compound & space group & system & theory & theoretical largest gap near E$_{F}$ [eV] & theoretical energy gap between occupied and unoccupied states [eV] \\
\hline
K$_{4}$ZnBi$_{2}$ & C222$_{1}$, orthorhombic & Sb incorporated on the Bi sublattice (Sb$_{\mathrm{Bi}}$), sublattice concentration 1/8 & r2SCANh & 1.253 & 1.253 \\
Pb$_{3}$CdS$_{4}$ & Imm2, orthorhombic & - & HSE06 & 1.502 & 1.502 \\